Calculated properties

alpha-quartz SiO₂, Ge dopant on a Si site adjacent to a C dopant on a Si site, charge -1, spin 1/2, about C1 symmetry, nucleus: O with 1 C at 1.40 Å and 1 Si at 1.62 Å, 4.07 Å from the atom with the most spin; DD-PBE0 on HSE06 geometries (remark: this charge is never the stable one); ¹⁷O Fermi contact term: -14.6 MHz; anisotropic part b of the ¹⁷O hyperfine interaction (A∥ = a_iso + 2b): -2.81 MHz; e²qQ/h for ¹⁷O: -9.87 MHz; Voronoi spin population of the atom: 0.016 electrons
a free-standing (001) film of 6 cation layers cut from polar orthorhombic (Pca21) Hf0.5Zr0.5O2, polar axis c, Hf and Zr in alternate planes, bare, faces named by its polarization as cut; r²SCAN+rVV10 (remark: not checked against measurements; the film left that phase as it relaxed, and what it became depends on the search); excess normal force per unit width per face along the 5.04 Å cell edge (positive in tension): 0.10 N/m; surface excess stress per side of the slab, at right angles to the 5.04 Å cell axis (negative if compressive): 6.23 N/m; magnitude of the shear component of the excess stress per face along the 5.04 Å axis: 4.83 N/m